We ran DFT-HSE06 on the (100) facet of In5AsSb4 [I-4, #82] (10.2 Å thick) (remark: doubtful: the cells may differ in a second way, such as a distortion that only some of them made, so their differences needn't come from the stated change) and found that its valence band maximum below the vacuum level is 5.06 eV.